According to r2SCAN+rVV10, an unsupported (112) nanosheet comprising 6 cationic layers of t-HfO2 (P42/nmc) (Miller indices referred to a 3.6 × 3.6 × 5.2 Å cell, clean surface, symmetry-constrained) (remark: the same calculation in HSE06 missed its lab check; keeps its phase only while its symmetry is held; the k-mesh can miss a band edge) has an IP (bulk VBM, average of both sides) of 6.35 eV.

At the HSE level, BaCu2Sb2 (P4/nmm) (r2SCAN structure) shows a Sharvin conductance per unit area through the (001) plane of 0.155 ×10¹⁵ S/m², a Sharvin conductance per unit area through the (100) plane of 0.478 ×10¹⁵ S/m², a Sharvin conductance per unit area through the (110) plane of 0.414 ×10¹⁵ S/m², a Sharvin conductance per unit area through the (101) plane of 0.448 ×10¹⁵ S/m² and a Sharvin conductance per unit area through the (111) plane of 0.402 ×10¹⁵ S/m².

At the rev-vdW-DF2 level, the dissociation of adsorbed CH2NH into adsorbed CH2N and H on the Al/Ni-terminated NiAl(110) surface (remark: not checked against measurements) shows a reaction energy E_rxn, non-interacting separate adsorbates of -0.32 eV.

At the r2SCAN+rVV10 level, monoclinic (P21/c) ZrO2 with Ga on 6.25% of the cation sites, Sc on 6.25% of the cation sites and compensating vacancies on 3.12% of the O sites (stress-free, one quasi-random Zr28Ga2Sc2O62 cell) (remark: not checked against measurements) shows an average high-frequency dielectric constant ε_∞ of 4.76.

At the HSE06 on r2SCAN geometries level, a Ga atom (neighbours O at 1.85, 1.91 and 1.94 Å; H at 1.58 Å; nearest metal Ga at 2.69 Å; 1.58 Å from the defect) at interstitial H (charge -1; as H on metal; nearest metals Ga at 1.6 Å, Ga at 2.1 Å, Ga at 2.8 Å, Ga at 2.8 Å and Ga at 3.5 Å) in amorphous Ga2O3 (remark: such values missed their lab check; a learned potential made the glass; usually not the lowest form at this charge) shows a NQCC C_Q for Ga-71 of -22.3 MHz and an electric field gradient asymmetry parameter of 0.30.

According to r2SCAN+rVV10//rev-vdW-DF2, Ta((CH3)3CN)(CH3NCH2)(N(CH3)2)2 adsorbed on Si-terminated TaSi2(10-12) (remark: the same calculation in rev-vdW-DF2 missed its lab check) has a formation energy taking Ta(s), CH4(g), NH3(g) and H2(g) as the reference states of 6.50 eV.

According to HSE, cubic W (Im-3m) (remark: not checked against measurements) has a Fermi surface area (both spin channels included) of 30.7 Å⁻², a mean Fermi velocity v_F of 11.5 ×10⁵ m/s and a density of states at the Fermi level of 0.297 states/(eV atom).

At the r2SCAN-D4//ωB97X-D3(BJ) level, the gas-phase dissociative ionization e⁻ + MgHEt → MgH + C2H5⁺ + 2 e⁻ (remark: not checked against measurements) shows a 0 K thermochemical limit for the reaction of 10.37 eV.